Simulation summary

Task: estimate the DFT-r2SCAN result for an O vacancy near the interface of Al2O3 on As-terminated In0.5Ga0.5As(001) (3.6 Å into the amorphous Al2O3 from interface 2, the lower As-terminated (001) face of In0.5Ga0.5As against Al2O3, at a site bonded to 3 Al) (remark: one site in one model; one charge is only metastable; the glass itself may hold the carrier; includes a wider rearrangement of the stack; not converged with the cell's size; a lower structure may be missing; the same calculation in HSE06 missed its lab check).
Answer: E<sub>t</sub> − E<sub>v</sub> (+2/0), In<sub>0.5</sub>Ga<sub>0.5</sub>As 0.74 eV

Q: What does DFT-r2SCAN give for the complex formed by a Ge atom occupying a Si lattice site and an interstitial F atom (Ge<sub>Si</sub>–F<sub>i</sub>) in quartz (SiO<sub>2</sub>) [#154] (most stable geometry for each charge state) (remark: not checked against measurements)?
A: The (−1/0) thermodynamic transition level above the valence band edge is 1.08 eV, the ∂(ε(0/-1) − E<sub>VBM</sub>)/∂P is 62 meV/GPa and the pressure dependence of the (0/-1) level depth below E<sub>C</sub>, d(E<sub>C</sub> − E<sub>T</sub>)/dP is 32 meV/GPa.

Task: estimate the LAK on r2SCAN geometries result for an In atom (bonded to 6 O; 3.57 Å from the defect) at interstitial H (charge -1; as H on metal; nearest metals In at 2.0 Å, In at 2.0 Å, Zn at 2.6 Å, Zn at 3.0 Å and Ga at 3.2 Å) in amorphous 5:1:3 indium-gallium-zinc oxide (remark: such values missed their lab check, which had only other elements; a learned potential made the glass; usually not the lowest form at this charge; the sign means little, as η is near 1).
Answer: quadrupole coupling constant C_Q of ¹¹⁵In 139 MHz

Task: estimate the PBEsol on HSE06 geometries result for the complex formed by a Ba atom occupying a Hf lattice site and a N atom occupying an O lattice site (Ba<sub>Hf</sub>–N<sub>O</sub>) in monoclinic HfO<sub>2</sub> (charge +2, spin 1/2, on the O site with 3 Hf at a mean 2.08 Å, about C1 symmetry, nucleus: Hf with 7 O at 2.06 to 2.23 Å and 1 N at 2.67 Å, 2.67 Å from the atom with the most spin) (remark: the isotropic part lacks core polarization).
Answer: ¹⁷⁷Hf Fermi contact hyperfine interaction 14.9 MHz and ¹⁷⁷Hf anisotropic hyperfine parameter b (A∥ = a + 2b) 2.38 MHz

Q: What does DFT-HSE06 give for Be on Al's site next to interstitial H in wurtzite AlN [P63mc] (charge -1, spin 1/2, about Cs symmetry, nucleus: Al with 4 N at 1.87 to 1.90 Å, 4.0 Å from the atom with the most spin) (remark: this charge is never the stable one)?
A: The ²⁷Al nuclear quadrupole coupling constant (NQCC) is 2.05 MHz, the quadrupole asymmetry parameter is 0.46, the spin density integrated over the atom's Voronoi cell is 0.010 electrons, the s-orbital spin population in the atom's PAW sphere is 0.003 electrons, the p-orbital spin population in the atom's PAW sphere is 0.005 electrons and the N<sub>d</sub>↑ − N<sub>d</sub>↓ in the atom's PAW sphere is 0.001 electrons.

Q: What does G0W0@ωB97X-D3(BJ)//ωB97X-D3(BJ) give for gaseous BH(NH2)2 (name: diaminoborane)?
A: The binding energy of occupied level 1, counted from the highest, with levels of like energy grouped is 9.6 eV, the binding energy of occupied level 2, counted from the highest, with levels of like energy grouped is 11.6 eV, the binding energy of occupied level 3, counted from the highest, with levels of like energy grouped is 12.5 eV, the binding energy of occupied level 4, counted from the highest, with levels of like energy grouped is 14.9 eV, the binding energy of occupied level 5, counted from the highest, with levels of like energy grouped is 16.8 eV and the binding energy of occupied level 6, counted from the highest, with levels of like energy grouped is 17.6 eV.

Q: What does r2SCAN ΔSCF on HSE06 geometries give for a Si atom (bonded to 1 H at 1.65 Å, 3 Si at 2.32 to 2.34 Å and 1 Ge at 2.58 Å; bonded to the added H; 6.6 Å into the Si0.5Ge0.5 from the interface) at interstitial H (charge -1; 7.5 Å into the Si0.5Ge0.5 from the interface) in a stack of pseudomorphic Si0.5Ge0.5 on Si(001) (remark: atoms' shifts narrowly missed their lab check; one small model of the interface; the frozen core made Si's shifts 12% too large in test molecules)?
A: The E<sub>B</sub>(Si 2p) − ⟨E<sub>B</sub>⟩(Si 2p inside defect-free Si<sub>0.5</sub>Ge<sub>0.5</sub>) is -0.45 eV.

Task: estimate the r2SCAN+rVV10 result for wurtzite-structure AlN with 4.17% of its cation sites occupied by Nd (stress-free, single Al<sub>46</sub>Nd<sub>2</sub>N<sub>48</sub> special quasirandom structure, lowest-barrier path found without constraints for polarization reversal in 48 formula units) (remark: not checked against measurements).
Answer: ferroelectric switching energy barrier 81.7 meV per formula unit